Simulation summary

ordered NbAs<sub>0.5</sub>P<sub>0.5</sub> (Imm2), -0.8% isotropic strain within the (001) plane | vdW-DF-C09 (remark: doubtful) | Fermi velocity averaged over the Fermi surface: 3.132 10⁵ m/s
YbSi (Cmcm) | WC | Fermi velocity averaged over the Fermi surface: 0.713 10⁵ m/s
SnAsGe<sub>2</sub> (Pmm2), at 8 gigapascals | PBEsol | Fermi velocity averaged over the Fermi surface: 9.829 10⁵ m/s
TiN (P63/mmc), on the lattice of ZrN | LDA (remark: doubtful) | Fermi velocity averaged over the Fermi surface: 2.876 10⁵ m/s
PdAu<sub>2</sub>Bi (P3m1), at 8 gigapascals | revTPSS (remark: doubtful) | Fermi velocity averaged over the Fermi surface: 8.112 10⁵ m/s
ordered W<sub>0.5</sub>Mo<sub>0.5</sub>N (P3m1), -3% isotropic strain within the (10-10) plane | LDA (remark: doubtful: the k-mesh, or the interpolation on it, may be too coarse) | Fermi velocity averaged over the Fermi surface: 3.521 10⁵ m/s
WC-type ZrTe, ε<sub>biax</sub> = +1.5% in the (0001) plane, all other strains zero | LDA | Fermi velocity averaged over the Fermi surface: 2.824 10⁵ m/s | energy relative to the unstrained structure: 6.828 meV atom⁻¹ | ⟨σ<sub>∥</sub>⟩ (tension positive): 3.035 GPa
beta-CuPd, ε<sub>biax</sub> = +2% in the (001) plane, all other strains zero | AM05 | Fermi velocity averaged over the Fermi surface: 3.854 10⁵ m/s | energy relative to the unstrained structure: 11.67 meV atom⁻¹ | ⟨σ<sub>∥</sub>⟩ (tension positive): 6.390 GPa
ordered MnSe<sub>0.5</sub>Te<sub>0.5</sub> (P-4m2) | PBEsol (remark: not the ground state) | Fermi velocity averaged over the Fermi surface: 2.323 10⁵ m/s | maximum spin magnetic moment on a single atom: 4.240 μ_B
AgSb<sub>3</sub> (Pm-3m), lattice parameters set to AgBi<sub>3</sub> values | PBEsol (remark: doubtful) | Fermi velocity averaged over the Fermi surface: 5.725 10⁵ m/s
InBi (Pmmn), -3% isotropic strain within the (001) plane | WC (remark: doubtful) | Fermi velocity averaged over the Fermi surface: 9.317 10⁵ m/s
LiCdAuSn (F-43m), lattice parameters set to LiInAuSn values | optB88-vdW (remark: doubtful) | Fermi velocity averaged over the Fermi surface: 9.677 10⁵ m/s
AuAlO2 (P4/mmm) | vdW-DF2 | Fermi velocity averaged over the Fermi surface: 1.850 10⁵ m/s
AgGaOSe (R3m), lattice parameters set to AgGaOS values | LDA (remark: doubtful) | Fermi velocity averaged over the Fermi surface: 4.715 10⁵ m/s
Pb<sub>2</sub>CGe (R3m), sheared by +1.8% between the [0001] and [1-100] axes | PBEsol (remark: doubtful) | Fermi velocity averaged over the Fermi surface: 8.106 10⁵ m/s
HfN (F-43m) | PBEsol (remark: doubtful) | Fermi velocity averaged over the Fermi surface: 7.499 10⁵ m/s